GGA-PBE run on Fe3Co2 in #12 finished: magnetic moment per atom = 2.26 μB per atom
r²SCAN run on vanadium trichloride, two-dimensional crystal, biaxially strained in plane by +4.5% finished: magnetic moment per atom = 0.50 μB per atom